Computed values

Compound & Symmetry & Case & Method & Remark & Formation energy E_f [eV] \\
\hline
Cu2Fe2La3Si4 & Immm & neutral point defect V(Fe), 33-atom cell, from the pure elements & r²SCAN+rVV10 & doubtful: it includes the strain energy of another functional's geometry & 0.85 \\
Ga7InS4Se4 & Pm & neutral point defect Ga(i), 32-atom cell, from the pure elements & rVV10 & - & 1.52 \\
La2PPd2Pt6 & Cm & neutral point defect V(Pt) (6-fold site), 33-atom cell, from the pure elements & PET-OMat-S (machine-learned potential) & - & 1.13 \\
CuInSn2 & P4/mmm & neutral point defect Sn(Cu), 32-atom cell, from the pure elements & DFT-LDA & doubtful: it includes the strain energy of another functional's geometry & 0.49 \\
TaNiGe & P-62m & neutral Ge vacancy (next to 3 Ni and 6 Ta), 27-atom cell, from the pure elements & r²SCAN-L & doubtful: it includes the strain energy of another functional's geometry & 1.74 \\
Ca3In8Mg3 & C2/m & neutral point defect V(Ca) (17-fold site), 28-atom cell, from the pure elements & optB88-vdW & doubtful: it includes the strain energy of another functional's geometry & 1.93 \\
C2SiTaTi2 & P-3m1 & neutral point defect B(i), 48-atom cell, from the pure elements & GGA-PBEsol & doubtful & 1.00 \\
AgCu2Ni & I4/mmm & neutral point defect V(Cu), 32-atom cell, from the pure elements & r²SCAN+rVV10 & - & 1.17 \\
AsS (arsenic(II) sulfide) & C2/m & neutral point defect F(i), 36-atom cell, As-rich & rVV10 & - & -2.78 \\
B3Fe7 & P63mc & neutral point defect B(Fe) (site 1 of 3), 40-atom cell, Fe-rich & GGA-PBEsol & - & 2.59 \\
Ti3CrAl2C2 & P3m1 & neutral Al vacancy (next to 6 Al, 3 Cr and 3 Ti), 32-atom cell, from the pure elements & GGA-PBEsol & - & 3.10 \\
Ge2PdSr2 & C2/m & neutral point defect V(Ge) (9-fold site), 30-atom cell, from the pure elements & HSE06 hybrid DFT & doubtful: it includes the strain energy of another functional's geometry & 1.35 \\
Ag4Al7Ca3 & P-1 & neutral point defect V(Ag) (6-fold site), 28-atom cell, from the pure elements & SevenNet-l3i5 (machine-learned potential) & - & 0.89 \\
AgAuBaGe2 & I-4m2 & neutral point defect V(Ge), 25-atom cell, from the pure elements & r2SCAN meta-GGA & - & 0.97 \\
Au2CoInPd & P3m1 & neutral point defect In(Au) (11-fold site), 30-atom cell, from the pure elements & r²SCAN+rVV10 & doubtful: it includes the strain energy of another functional's geometry & -0.07 \\
C4MoTaZr2 & P1 & neutral point defect Ta(Mo), 32-atom cell, from the pure elements & HSE06 hybrid DFT & doubtful: it includes the strain energy of another functional's geometry & -2.09 \\